Simulation summary

Crystal; Symmetry; System; Method; Remark; Result
Si2CN4; Aea2; In on Si's site; HSE; "the carriers may be the host's own; a charge may not be stable; a further charge may be stable; not checked against measurements"; lowest stable charge -3 e
interstitial H in amorphous In-Ga-Zn oxide (In:Ga:Zn = 2:3:1); -; 174-atom sample no. 6, Fermi level at the conduction band minimum, against ½H2; HSE; "a learned potential made the glass; not checked against measurements; includes a lasting rearrangement of the glass"; formation energy at the most stable site (charge -1, as a hydroxyl beside two trapped electrons) -0.59 eV
isolated Cu adatom at the A-type step (square microfacet) of Ni(111); -; -; transition-state theory on RPBE; "the same calculation in r2SCAN+rVV10 missed its lab check on barriers; the prefactor is assumed, and may be tenfold off"; "rate per path of descending the step by exchange (25 °C) 48 s⁻¹; rate per path of descending the step by exchange (100 °C) 6400 s⁻¹; rate per path of descending the step by exchange (250 °C) 1.7e+06 s⁻¹; rate per path of descending the step by exchange (400 °C) 3.6e+07 s⁻¹"
substitutional Cl at the Si site 3.0 Å below the Co/Si-terminated CoSi(100) surface; -; -; r²SCAN+rVV10 on rescaled rev-vdW-DF2 geometries; "the same calculation in rev-vdW-DF2 missed its lab check on pure metals; the slab may have a lower magnetic state; reference state: run without spin, though it may be magnetic"; segregation energy (from the like site 4.4 Å deep, negative if this site is favored) -0.39 eV
regular Si-Si bond with added NH near the interface of Si4O5N2 on Si(001); -; 1.0 Å into the Si from interface 1; HISS; "one site in one model; shallow levels aren't counted; a lower structure may be missing"; stable charge across the gap of Si 0.00 e
amorphous TiO₂ with 4.1×10¹⁴ OH/cm²; -; "reaction Ru(tmm)(CO)3 → Ru(tmm)(CO)2* + CO (Ru(tmm)(CO)3 = tricarbonyl(trimethylenemethane)ruthenium) at a full inhibitor layer of butanethiol (bound by BuSH + OH* → C4H9S* + H2O; 2.7 per nm²), less one molecule per cell,, 1.46 nm² cell"; ωB97M-V//r²SCAN+rVV10; "not checked against measurements; one patch of a glass that a learned potential made"; reaction energy (from the separated reactants to the adsorbed products) 0.57 eV
gaseous Cd(OH)⁺; -; singlet, cation of: hydroxocadmium; ωB97X-D3(BJ); -; "harmonic wavenumber (mode 1 of 3 in ascending order) 608 cm-1; harmonic wavenumber (mode 2 of 3 in ascending order) 897 cm-1; harmonic wavenumber (mode 3 of 3 in ascending order) 3807 cm-1"
amorphous phase of In-Ga-Zn-O with 2:1:3 cation stoichiometry; -; "O atom (neighbours Zn at 2.02 Å (which has 4 O), In at 2.11 Å (4 O), In at 2.24 Å (6 O), In at 2.30 Å (6 O); 5.44 Å from the defect) at an O vacancy (charge +1; the missing O was bonded to 2 In, 1 Ga and 1 Zn; nearest metals In at 2.4 Å, In at 2.4 Å, Zn at 2.5 Å, Ga at 2.7 Å and Ga at 3.2 Å)"; HSE06 on r²SCAN geometries; "not checked against measurements; a learned potential made the glass; it may ionize in a larger cell; this form is never the stable one in HSE06"; "isotropic ¹⁷O hyperfine coupling -63.8 MHz; principal ¹⁷O hyperfine value (smallest in size) -51.0 MHz; principal ¹⁷O hyperfine value (middle in size) -51.1 MHz; principal ¹⁷O hyperfine value (largest in size) -89.1 MHz"
rutile TiO₂ with 2 Ti replaced by Al and 1 oxygen vacancy in a supercell of 8 formula units; -; lowest arrangement found, (110) film at -2% biaxial strain, space group Cm; r²SCAN+rVV10; not checked against measurements; "effective coordination number of Ti 5.3; largest displacement of Ti from its ideal site 0.47 Å; largest displacement of O from its ideal site 0.27 Å"
bixbyite yttrium(III) oxide; -; Mn substitutional on Y, most stable configuration of each charge state; HSE; "the supercell may bias an open shell's anisotropy; not checked against measurements"; "lowest principal value of the elastic dipole (positive if it expands the crystal) (charge 0) -15.8 eV; middle principal value of the elastic dipole (positive if it expands the crystal) (charge 0) -8.2 eV; highest principal value of the elastic dipole (positive if it expands the crystal) (charge 0) -6.2 eV"
(010)-oriented NiSi with a bare surface (Pnma axes, b shorter than a and c); -; etch step CCl4(g) → CCl2 (on 2 Ni) + 2 Cl (each on 1 Si), where the CCl2 is held only through its Cl, with no bond from its C to the surface (CCl4 breaking its C-Cl bond), 1.13 nm² cell; r²SCAN+rVV10; "not checked against measurements; a far lower form of the product probably exists; a structure isn't fully relaxed; the surface is metastable, as it has a lower form"; reverse barrier 1.77 eV
amorphous HfO₂ with 6.7×10¹⁴ OH/cm²; -; "dimethylbis(methylcyclopentadienyl)hafnium adsorbed on a full inhibitor layer of aniline (bound by aniline + OH* → C6H6N* + H2O; 4.2 per nm²), 1.19 nm² cell, gas at 10 Pa"; transition-state theory on HSE06-D3(BJ)//r²SCAN+rVV10; "not checked against measurements; crowded by its periodic images; one patch of a glass that a learned potential made; with estimated vibrations"; log10 of the equilibrium fractional coverage by the intact molecule, ignoring reactions (250 °C) -7.8
the asymmetric 27.8° grain boundary (2 -8 7)/(-10 4 1) (Σ13) in bcc W; -; -; r²SCAN; -; radius of the largest interstitial hole, to the nearest nucleus 2.14 Å
product complex of the gas-phase ligand exchange Pt(CH3)2(cod) + AlCl3 → Pt(CH3)(cod)Cl + Al(CH3)Cl2; -; "singlet; cod: 1,5-cyclooctadiene"; ωB97M-V//ωB97X-D3(BJ); not checked against measurements; enthalpy at 298 K relative to the separated reactants -102.2 kJ/mol
the reactant complex of the gas-phase reaction HfI4 + cyclo[OSiH2OSiH2OSiH2OSiH2] → Hf(OSiH2OSiH2OSiH2OSiH2I)I3; -; "singlet; second reactant: a molecular model of a siloxane ring of four Si; surface modeled: silica"; ωB97X-D3(BJ); -; "entropy at 298 K and 1 bar relative to the separated reactants -182.5 J/(mol K); total Hirshfeld charge on the first reactant's atoms -0.03 e"
CF₃C⁻ + O dissociation channel of electron attachment to an isolated CF₃CO molecule; -; parent molecule: trifluoroacetyl radical; r²SCAN-D4//ωB97X-D3(BJ); not checked against measurements; thermochemical threshold energy at 0 K 5.47 eV
4H-silicon carbide; P6₃mc; P_Si–C_Si complex, 4H polytype, charge +1, on the Si site with 4 C at 1.88 to 1.89 Å, atom: C with 4 C at 1.66 to 1.72 Å, part of the defect; HSE06 ΔSCF on r²SCAN geometries; such values missed their lab check; core-level C 1s binding-energy shift (relative to the mean over C's sites in the perfect crystal) 3.98 eV
amorphous phase of In-Ga-Zn-O with 5:1:6 cation stoichiometry; -; "O atom (bonded to 2 In and 2 Zn; 3.16 Å from the defect) at an O vacancy (charge +2; the missing O was bonded to 3 In and 1 Zn; nearest metals In at 2.4 Å, In at 2.5 Å, Zn at 2.7 Å, In at 2.9 Å and Zn at 3.1 Å)"; r²SCAN; "such values missed their lab check; a learned potential made the glass"; "quadrupole coupling C_Q of ¹⁷O -3.17 MHz; field-gradient asymmetry η 0.46"
oxygen vacancy in amorphous In–Ga–Zn–O (In:Ga:Zn = 1:1:2); -; mean over sites; r²SCAN + transition-state theory; "a learned potential made the glass; not checked against measurements"; "log10 of the lowest-barrier hop's rate per second (charge +2, the vacancy moves, at 100 °C) 4.1; log10 of the lowest-barrier hop's rate per second (charge +2, the vacancy moves, at 250 °C) 6.7; log10 of the lowest-barrier hop's rate per second (charge +2, the vacancy moves, at 400 °C) 8.1"
gas-phase reaction [ZnF2]2 → 2 ZnF2; -; -; a collision-limit estimate on CCSD(T)//PBE0-D3(BJ); not checked against measurements; "log10 of an upper bound on the high-pressure rate constant in s⁻¹ (200 °C) 0.7; log10 of an upper bound on the high-pressure rate constant in s⁻¹ (300 °C) 3.5; log10 of an upper bound on the high-pressure rate constant in s⁻¹ (400 °C) 5.4"
tetragonal Hf₀.₅Zr₀.₅O₂ (P42/nmc) whose cation sites are 6.25% La and 3.12% Ti and whose O sites are 1.56% vacant for charge compensation; -; stress-free, one quasi-random Zr15Hf14La2TiO63 cell; r²SCAN+rVV10; the tetragonal cell is distorted, and is tetragonal only on average; "density 7.953 g/cm³; effective polar phonon frequency 207 cm-1"
Σ3 (112)[1-10] symmetric tilt grain boundary in diamond-cubic Si; -; -; HSE; "from thin grains and few k-points, so it can be tenths of an eV off; a lower structure may exist; the cell has a built-in field"; "calculated band gap 1.49 eV; highest occupied level relative to the bulk valence band maximum -0.16 eV; lowest empty level relative to the bulk conduction band minimum 0.19 eV"
gaseous InCpMe2; -; name: (cyclopentadienyl)dimethylindium; binary-encounter-Bethe (BEB) theory on Hartree-Fock orbitals with an ωB97M-V threshold; not checked against measurements; "electron-impact ionization rate coefficient (Maxwellian electrons, kT = 2 eV) 1.1e-15 m³/s; electron-impact ionization rate coefficient (Maxwellian electrons, kT = 3 eV) 6.7e-15 m³/s; electron-impact ionization rate coefficient (Maxwellian electrons, kT = 5 eV) 3.5e-14 m³/s; electron-impact ionization rate coefficient (Maxwellian electrons, kT = 10 eV) 1.6e-13 m³/s"
a parallel bilayer of BN sliding from Ab Bc to Ab Ca stacking; -; under a vertical pressure of 4 GPa, sites lettered from the bottom, anions in capitals; DFT-LDA; not checked against measurements; "2D elastic constant C11 of one layer 299.1 N/m; 2D elastic constant C12 of one layer 70.7 N/m"
Mo(110), with half a layer of O in threefold hollows (2×1) versus methylated amorphous SiO2 (a model of SiOCH), with 2.8 Si-CH3 and 1.4 OH per nm²; -; initial uptake of tricarbonyl(2,3-dimethylbutadiene)ruthenium with no inhibitor, precursor at 10 Pa; transition-state theory on rev-vdW-DF2//r²SCAN+rVV10 (no better than guessing on published processes); "this method missed its lab check on sticking probabilities; first steps on ideal surfaces, not a film's selectivity; one patch of a glass that a learned potential made; the slab may have a lower form; this approach missed its lab check on selectivity; uptake on O-covered Mo may be too high; uptake on SiOCH may be too low"; log10 of the uptake rate on O-covered Mo over that on SiOCH (150 °C) 14.3
clean Cu(111) surface; -; "reaction [C4H9S]* + RuCp2 → C5H5* + [C4H9S]Ru(C5H5) (RuCp2 = bis(cyclopentadienyl)ruthenium) at a full inhibitor layer of butanethiol (bound by BuSH → C4H9S* + ½ H2; 6.1 per nm²), 1.48 nm² cell, gas at 10 Pa"; transition-state theory on r²SCAN+rVV10; "not checked against measurements; a surface atom is drawn up, over an unknown barrier; an inhibitor lifts off the surface, over an unknown barrier; from a constrained structure, not a true saddle; its electronic state is in doubt; the final products' energy is unknown; with estimated vibrations"; "log10 of the net rate per site in s⁻¹, ignoring competing reactions (150 °C) -60.2; log10 of the net rate per site in s⁻¹, ignoring competing reactions (250 °C) -48.6; log10 of the net rate per site in s⁻¹, ignoring competing reactions (350 °C) -40.8"
isolated neutral Rb–Xe atom pair; -; lowest electronic state found, relative to the separate atoms; scalar-relativistic CCSD(T); not checked against measurements; "interaction energy (1.5 Å apart) 53.00 eV; interaction energy (1.6 Å apart) 39.58 eV; interaction energy (1.8 Å apart) 22.29 eV; interaction energy (2 Å apart) 12.51 eV; interaction energy (2.2 Å apart) 6.961 eV; interaction energy (2.4 Å apart) 3.824 eV"
low-cristobalite SiO₂ (101) facet terminated by single silanols at 4.9/nm²; -; "surface O atom (bonded to Si, and to Hf of the adsorbate; 0.4 Å below the adsorbate-free surface's top heavy atom) beside the adsorbed product of the step Hf-O-H* + AlMe3 → Hf-O-AlMe2* + CH4 (earlier: HfCl4 binds at O-H and loses Cl as HCl, then H2O replaces the grafted group's Cl with OH, releasing HCl (three times)), coverage 0.61 per nm²"; r²SCAN ΔSCF on r²SCAN+rVV10 geometries; "its lab check passed, but had no case like this; the product may have lower forms"; "core-level O 1s binding energy (from the vacuum level of the adsorbate-free surface, calibrated to one measured line) 537.33 eV; core-level O 1s binding-energy shift (relative to the substrate's own line) -0.64 eV; initial-state part of the O 1s shift (relative to the substrate's own line) -0.09 eV; final-state (screening) part of the O 1s shift (relative to the substrate's own line) -0.55 eV"
fluorinated α-Al2O3(0001), with 10.2 F per nm²; -; reaction Al* + F* + HNMe2(g) → Al(NMe2)* + HF(g) at a top Al atom (originally bonded to 3 F and 3 O), in a rebuilt form of the surface, 1.37 nm² cell; rev-vdW-DF2//r²SCAN+rVV10; "not checked against measurements; the starting site has a lower form; the surface has many rebuilt forms, and lower ones may exist"; reaction energy of the ligand's uptake 0.01 eV
gas-phase reaction La(vinyl)Cl2 → LaCl2 + vinyl; -; -; a collision-limit estimate on ωB97M(2)//PBE0-D3(BJ); not checked against measurements; "log10 of an upper bound on the high-pressure rate constant in s⁻¹ (200 °C) -18.9; log10 of an upper bound on the high-pressure rate constant in s⁻¹ (300 °C) -12.3; log10 of an upper bound on the high-pressure rate constant in s⁻¹ (400 °C) -7.7"
clean amorphous InGaZnO₄ surface; -; reaction H2S → SH* + H* (dissociative adsorption), 1.16 nm² cell; r²SCAN+rVV10; "this method missed its lab check on barriers; no saddle was found; one patch of a glass that a learned potential made; the barrier from the intact adsorbed state is unknown"; activation barrier (from the start of the path) 0.00 eV
the gas-phase ligand exchange MoO2Cl2 + SiH3N(CH3)2 → MoO2(N(CH3)2)Cl + SiH3Cl; -; -; PW6B95-D3(BJ)//ωB97X-D3(BJ); not checked against measurements; activation enthalpy at 298 K (from separated reactants, singlet path) 15.1 kJ/mol